DFT results

formula & case & method & remark & result \\
\hline
amorphous SiOₓ with x = 1.75 (modelled as Si40O70) & reaction Si-Si + H2 → Si-H + H-Si of one molecule with one Si-Si bond, at one 2.33 Å bond picked for a low transition state and as typical, with the attacked Si bonded to 3 O and 1 Si, and the leaving Si to 2 O and 2 Si at angles of 103°, 113° and 114° to the bond & r²SCAN+rVV10 & the glass is a bond-switching model & change in zero-point energy on forming the prereaction complex from the gas-phase molecule and the empty glass 0.04 eV; zero-point contribution to the energy of reaction (referenced to the isolated molecule and pristine glass) 0.23 eV \\
amorphous SrTiO3 & reaction Ti-O + H2 → Ti-H + H-O of one molecule with one Ti-O bond, at one 1.98 Å bond picked for a low transition state, with the attacked Ti bonded to 5 O, and the leaving O to 3 Ti and 1 Sr at angles of 96°, 107° and 156° to the bond & r²SCAN+rVV10 & a learned potential made the glass; other bonds change too & change in zero-point energy on forming the prereaction complex from the gas-phase molecule and the empty glass 0.19 eV \\
GeSe$_2$ with an amorphous structure & reaction Ge-Se + H2O → Ge-OH + H-Se of one molecule with one Ge-Se bond, single 2.41 Å bond picked for low TS energy, attacked Ge 4-fold coordinated by Se, leaving Se 2-fold coordinated by Ge, bond angle at that Se 108° & r²SCAN+rVV10 & a learned potential made the glass & change in zero-point energy on forming the prereaction complex from the gas-phase molecule and the empty glass 0.07 eV; zero-point contribution to the energy of reaction (referenced to the isolated molecule and pristine glass) 0.00 eV \\
Zn$_2$SiO$_4$ with an amorphous structure & reaction Zn-O + CH3OH → Zn-OCH3 + H-O of one molecule with one Zn-O bond, one representative site: d(Zn–O) = 2.01 Å, attacked Zn neighbors 4 O, leaving O neighbors 1 Si + 3 Zn, ∠Zn–O–X = 95°, 123°, 135° from this bond & r²SCAN+rVV10 & a learned potential made the glass; other bonds change too; includes a lasting rearrangement of the glass & change in zero-point energy on forming the prereaction complex from the gas-phase molecule and the empty glass 0.12 eV; ZPE of the transition state minus that of the free gas and the empty glass -0.01 eV; zero-point contribution to the energy of reaction (referenced to the isolated molecule and pristine glass) 0.10 eV \\
hydrogenated amorphous SiCN with 21 atomic percent hydrogen (simulated as Si$_{46}$N$_{32}$C$_{26}$H$_{28}$) & reaction Si-C + H2 → Si-H + H-C of one molecule with one Si-C bond, local geometry of one 2.03 Å bond selected for an energetically low transition state: target Si linked to 2 N and 2 C, outgoing C to 4 Si with back bonds at 112°, 121° and 131° to the reacting bond & r²SCAN+rVV10 & the glass is a bond-switching model; this glass's gap and easiest reactions may be those of defects & change in zero-point energy on forming the prereaction complex from the gas-phase molecule and the empty glass 0.11 eV; zero-point contribution to the energy of reaction (referenced to the isolated molecule and pristine glass) 0.30 eV \\
amorphous TiSi2O6 & reaction Si-O + NH3 → Si-NH2 + H-O of one molecule with one Si-O bond, at one 1.63 Å bond picked as typical, with the attacked Si bonded to 4 O, and the leaving O to 2 Si at an angle of 126° to the bond & r²SCAN+rVV10 & a learned potential made the glass; other bonds change too; counted from a lower form of the glass & change in zero-point energy on forming the prereaction complex from the gas-phase molecule and the empty glass 0.12 eV; ZPE of the transition state minus that of the free gas and the empty glass -0.01 eV; zero-point contribution to the energy of reaction (referenced to the isolated molecule and pristine glass) 0.10 eV \\
LaAlO$_3$ with an amorphous structure & reaction Al-O + H2 → Al-H + H-O of one molecule with one Al-O bond, for cleavage of an individual 1.76 Å Al–O bond chosen for a low-lying transition state, target Al bearing 4 O, departing O shared by 1 Al and 3 La at 84°, 123° and 131° to that bond & r²SCAN+rVV10 & a learned potential made the glass; other bonds change too & change in zero-point energy on forming the prereaction complex from the gas-phase molecule and the empty glass 0.14 eV \\
HfAl$_2$O$_5$ with an amorphous structure & reaction Hf-O + NH3 → Hf-NH2 + H-O of one molecule with one Hf-O bond, one site picked for a low TS, d(Hf–O) = 3.89 Å, CN(attacked Hf) = 6 O, CN(leaving O) = 1 Al + 2 Hf, angles to the bond at O = 64°, 67°, 134° & r²SCAN+rVV10 & a learned potential made the glass; other bonds change too; counted from a lower form of the glass & change in zero-point energy on forming the prereaction complex from the gas-phase molecule and the empty glass 0.15 eV \\
GeSe with an amorphous structure & reaction Ge-Se + HCl → Ge-Cl + H-Se of one molecule with one Ge-Se bond, for a representative 2.4 Å Ge–Se bond, attacked Ge coordinated by 2 Se and 2 Ge, leaving Se by 2 Ge, Ge–Se–Ge angle 96° & r²SCAN+rVV10 & a learned potential made the glass & change in zero-point energy on forming the prereaction complex from the gas-phase molecule and the empty glass 0.02 eV \\
HfSiO$_4$ with an amorphous structure & reaction Si-O + CH3OH → Si-OCH3 + H-O of one molecule with one Si-O bond, single reaction site chosen for low E$_{product}$, 1.59 Å bond, first shell of attacked Si: 4 O, of leaving O: 1 Si and 1 Hf, θ(Si–O–Hf) = 103° & r²SCAN+rVV10 & a learned potential made the glass; other bonds change too & change in zero-point energy on forming the prereaction complex from the gas-phase molecule and the empty glass 0.16 eV; zero-point contribution to the energy of reaction (referenced to the isolated molecule and pristine glass) 0.09 eV \\
GeO$_2$ with an amorphous structure & reaction Ge-O + HCl → Ge-Cl + H-O of one molecule with one Ge-O bond, single 1.75 Å bond picked for low TS energy, attacked Ge 4-fold coordinated by O, leaving O 2-fold coordinated by Ge, bond angle at that O 119° & r²SCAN+rVV10 & a learned potential made the glass & change in zero-point energy on forming the prereaction complex from the gas-phase molecule and the empty glass 0.05 eV; zero-point contribution to the energy of reaction (referenced to the isolated molecule and pristine glass) 0.14 eV \\
La$_2$Si$_2$O$_7$ with an amorphous structure & reaction Si-O + CH3OH → Si-OCH3 + H-O of one molecule with one Si-O bond, at one 1.63 Å bond picked for a low transition state and for a low product, with the attacked Si bonded to 4 O, and the leaving O to 1 Si and 2 La at angles of 100° and 130° to the bond & r²SCAN+rVV10 & a learned potential made the glass; other bonds change too; includes a lasting rearrangement of the glass & change in zero-point energy on forming the prereaction complex from the gas-phase molecule and the empty glass 0.10 eV; zero-point contribution to the energy of reaction (referenced to the isolated molecule and pristine glass) 0.07 eV \\